First-principles data

r2SCAN+rVV10 run on clean (110) surface of GaAs following HF adsorption to a coverage of 2.2 molecules/nm², 1.35 nm² surface cell (remark: from a provisional projection) finished: mean ICOHP in the starting surface of the gallium–arsenic back bonds that remain intact, surface Ga subsequently bonded to 1 added F = -5.45 eV, bond-averaged ICOHP for intact back bonds from surface Ga with 1 added F to neighboring As, after modification = -4.93 eV